Computed values

According to vdW-DF3-opt2, NaAg2TlCl6 (R3) has a formation energy of -0.95 eV atom⁻¹. According to MACE-MPA-0 (machine-learned potential), LiCdAlTe$_3$ (#8) has a formation energy of -0.65 eV atom⁻¹.